Simulation summary

Crystal & Space group & Functional & Density ρ [g cm⁻³] & Energy above the lowest-energy combination of other phases [meV per atom] & Cohesive energy of the solid [eV per atom] & Density of states at the Fermi level [per eV per atom] \\
\hline
VMnSi$_{4}$ (vanadium manganese silicide) & #123 & PBE & 4.94 & 52 & 4.97 & 0.39 \\